Calculated properties

[PBE] zinc-blende beryllium sulfide: average volume per atom = 14.5 Å³/atom
[PBEsol] TaAl (P4/mmm): density of states within about 0.2 eV of the Fermi energy = 0.375 states/eV per atom, average Fermi velocity = 6.084 10⁵ m/s, direction-averaged Drude plasma frequency = 5.420 eV, intraband plasma energy for polarisation parallel to the basal plane = 4.742 eV, free-carrier plasma energy in the c direction = 6.570 eV, directionally averaged resistivity–mean free path product = 12.58 10⁻¹⁶ Ω m²
[PBEsol] B1 zirconium carbide, sheared by +2.25% between the [110] and [001] axes: electron-phonon coupling parameter = 0.172, 300 K electron mean free path = 22.17 nm
[PET-MAD-S 1.6+D3(BJ) (machine-learned potential)] Al₂NP (R3m), -0.8% equibiaxial strain in (0001): E_strain = 1.359 meV/atom, mean biaxial stress (tension positive) = -1.873 GPa
[AM05] aluminum phosphate (I4̄) (remark: doubtful: it includes the strain energy of another functional's geometry): heat of formation = -2.61 eV per atom; vs experimental value: AlPO4 (phase not stated): formation enthalpy -1733.8 kJ/mol (single crystal, 298 K)
[PET-MAD-S 1.6 (machine-learned potential)] AlMo₃ (P4/mmm): G_Hill = 63.32 GPa, Hill Young's modulus E_H = 171.4 GPa, C11 = 278.6 GPa, C12 = 125.4 GPa, C13 = 171.3 GPa, C33 = 260.6 GPa
[r2SCAN] TiTaRu₂ (P4/mmm): average volume per atom = 15.0 Å³/atom
[LDA] CaMg₂Bi₂ (P3̄m1), P = 1 GPa: calculated bandgap energy = 0.58 eV